YScN₂ [P4/mmm, tetragonal] / GGA-PBEsol / formation enthalpy: -1.9 eV per atom
Hg2SeTe [R3m] / MACE-MPA-0 (machine-learned potential) / formation enthalpy: -0.2 eV per atom
GeSnO₄ [P321, trigonal] / LAK (remark: doubtful: it includes the strain energy of another functional's geometry) / formation enthalpy: -1.6 eV per atom
beta-Ga₂O₃ [C2/m, monoclinic] / PBEsol+D3 (remark: doubtful: it includes the strain energy of another functional's geometry) / formation enthalpy: -1.9 eV per atom [measured: formation enthalpy -1089.1 kJ/mol, or -2.2576 eV/atom (monoclinic, 298 K)]
InGaAlSb₃ [P6₃mc, hexagonal] / r²SCAN / formation enthalpy: -0.2 eV per atom
VHfCN [R3m] / WC (remark: doubtful: it includes the strain energy of another functional's geometry) / formation enthalpy: -1.1 eV per atom
NbIrAl₂ [I4̄m2, tetragonal] / GGA-PBEsol / formation enthalpy: -0.5 eV per atom
FeMoPAs [P3m1, trigonal] / MACE-MPA-0 (machine-learned potential) / formation enthalpy: -0.3 eV per atom
In₆SbAs₅ [P3m1, trigonal] / SCAN (remark: doubtful: it includes the strain energy of another functional's geometry) / formation enthalpy: -0.3 eV per atom
MgAu₂SnS₄ [I4̄, tetragonal] / GGA-PBE / formation enthalpy: -0.4 eV per atom
SnHg2SeTe2 [P3m1] / r²SCAN+rVV10 (remark: doubtful: it includes the strain energy of another functional's geometry) / formation enthalpy: -0.2 eV per atom
PdCuAl₂ [P3̄m1, trigonal] / TPSS (remark: doubtful: it includes the strain energy of another functional's geometry) / formation enthalpy: -0.2 eV per atom